formula & symmetry & theory & mixing energy relative to InBi and GaBi in the P4/mmm structure [meV/atom] \\
\hline
InGa$_5$Bi$_6$ & C2/m & r²SCAN & 1.266 \\